With r2SCAN, we obtain for tetragonal Ca2PdIn [P4/mmm] a density of states within about 0.4 eV of the Fermi level of 0.495 states/eV per atom.
Calculations on orthorhombic Au3Cu13 [Amm2] with r²SCAN+SOC yield a density of states within about 0.4 eV of the Fermi level of 0.283 states/eV per atom.
Calculations on a (100)-oriented surface of orthorhombic SrS3 (strontium trisulfide) [Aea2] (13.5 Å film) with optB88-vdW yield a surface energy of 0.49 J/m2.
With r2SCAN, we obtain for monoclinic Ca4MgNbO6 [C2/m] a density of 4.109 g/cm³, a mean distance to the nearest neighbour of 2.190 Å, a lattice constant a of 5.751 Å, a lattice constant b of 9.622 Å, a lattice constant c of 5.760 Å and a β of the conventional cell of 108.7 °.